When Ge–Ge bond oxidation in Ge(GeH3)(OH)2-GeH3 (a germanium cluster model) by H2SO5 in aqueous solution (3 further explicit waters, etchant at 1 mol/L, its parts already together, multistep oxidation) is calculated with ωB97M-V/SMD//B3LYP-D4 (remark: this method missed its lab check; probably too high, as this functional overestimates saddles with a long O-O bond), the electronic energy of the second transition state relative to the separated reactants (2 Ge-O bonds form, Ge-Ge breaks, O-O breaks and 2 H transfers) is 50.2 kJ/mol.
We ran ωB97M-V/SMD//B3LYP-D4 on the aqueous cleavage of the Si-Cl bond of Si(SiH3)3-Cl (a cluster model of silicon after a halogen's etch) by HF2⁻ (2 further explicit waters, etchant at 1 mol/L, associative path) (remark: this method missed its lab check; no saddle was found, so a constrained structure stands in for it) and found that its electronic energy of the silicon–chlorine bond cleavage transition state (TS2) referenced to the infinitely separated reactants is -72.8 kJ mol⁻¹.